Q: What does r2SCAN+rVV10 give for WCl5 on α-cristobalite SiO2(101) with 4.9 Si-CH3/nm² (undissociated, 0.61 molecules/nm²) (remark: not checked against measurements; at best metastable, as a reacted form is lower in r2SCAN+rVV10)?
A: The E_ad (negative values indicate attraction to the surface) is -0.38 eV.

Q: What does PBEsol on HSE06 geometries give for an Au interstitial in wurtzite gallium nitride (charge 0, spin 1/2, about C1 symmetry, nucleus: Ga with 4 N at 1.93 to 1.95 Å, 4.92 Å from the atom with the most spin) (remark: the isotropic part lacks core polarization)?
A: The ⁶⁹Ga isotropic hyperfine coupling is 103 MHz and the b(⁶⁹Ga) (axial hf term, A∥ = a + 2b) is 3.86 MHz.

Q: What does RPBE//rev-vdW-DF2 give for Si2Cl6/C54-TiSi2(111) (Si termination, CH3CH(CH3)O precoverage 3.7 nm⁻²) (simulation cell of 1.36 nm² in the surface plane) (remark: the same calculation in rev-vdW-DF2 missed its lab check on clean surfaces; the surface itself rearranges)?
A: The adsorption energy, with more negative values meaning stronger binding is 0.27 eV and the weakening of adsorption relative to the clean surface (positive if weaker) is -0.11 eV.

Q: What does LAK on r2SCAN geometries give for an O atom (bonded to 3 In; 2.54 Å from the defect) at an O vacancy holding one H (charge -1; as H on metal; the missing O was bonded to 4 In; nearest metals In at 1.9 Å, In at 2.2 Å, In at 2.4 Å, In at 2.4 Å and In at 3.4 Å) in am-In2O3 (remark: such values missed their lab check; a learned potential made the glass; it may ionize in a larger cell; metals trap two of the electrons, and in HSE06 such forms are almost never as stable as charge +1; includes a lasting rearrangement of the glass)?
A: The C_Q(¹⁷O) is 4.83 MHz.

Q: What does HSE06 on r2SCAN geometries give for Te-doped InAlP2 (P4̅m2), 3.12% Te_P, 6.8×10²⁰ cm⁻³ (ordered alloy, periodically repeated neutral dopants, lattice constants fixed at the undoped r2SCAN values, no SOC) (remark: not checked against measurements)?
A: The E_F − E_C (rigid-band approximation, undoped host at the same electron concentration) is 0.297 eV and the Fermi-level density of states N(E_F) for the same number of electrons in rigid host bands is 4.6e+21 per eV per cm³.

Q: What does DD-RSH-CAM give for Ce replacing Zn in cubic ordered ZnSe0.25S0.75 (P-43m) (ordered alloy) (remark: less sure for a partly filled d or f shell; a charge may not be stable; not checked against measurements)?
A: The charge-state transition level (1+/0) referenced to the VBM is 3.56 eV, the charge-state transition level (1+/0) under the CBM is 0.15 eV, the charge-state transition level (0/1−) referenced to the VBM is 3.58 eV and the charge-state transition level (0/1−) under the CBM is 0.13 eV.

Task: estimate the r2SCAN+rVV10//rev-vdW-DF2 result for Al(CH3)I2 on the (001) face of Al/Cu-terminated η2-CuAl in the b < c < a setting (remark: the same calculation in rev-vdW-DF2 missed its lab check).
Answer: adsorption energy, with more negative values meaning stronger binding -2.39 eV and E_f (vs. Al(s), CH4(g), HI(g), H2(g)) -3.71 eV

Q: What does r2SCAN ΔSCF on r2SCAN+rVV10 geometries give for a surface Ta atom (bonded to 5 N, and to C of the adsorbate; 0.4 Å below the adsorbate-free surface's top heavy atom; one of 2 alike) beside reacted CF3 (split into CF2 (on Ta) and F (on Ta)) on distorted form of the adsorbate-free c-TaN(100) surface (coverage = 0.65/nm2) (remark: its lab check passed, but had no case like this; the thin slab distorts; the surface is metastable, as it has a lower form; the slab is probably too thin, so it may be 0.4 eV off; its calibration, in a metal, may not carry over; other products may be lower)?
A: The E_B(Ta 4f7/2) (E_F = 0, calibrated to one experimental line) is 23.54 eV.